With HSE06, we obtain for N on O's site with added H near the interface of amorphous SiO2 on amorphous InGaZnO4 (model 2) (1.8 Å into the amorphous SiO2 from interface 1) (remark: one site in one model; a metastable level; the passivant doesn't stay bonded at the defect; this method missed its lab check) a (+2/+1) charge transition level above the a-InGaZnO4 VBM of 1.11 eV and a (+1/0) charge transition level above the a-InGaZnO4 VBM of 0.52 eV.

With r²SCAN, we obtain for O vacancy with added S near the amorphous Al2O3/amorphous InGaZnO4 interface (2.0 Å from interface 1 on the amorphous Al2O3 side) (remark: one site in one model; a metastable level in HSE06; the same calculation in HSE06 missed its lab check) a (+1/0) charge transition level above the a-InGaZnO4 VBM of 0.43 eV.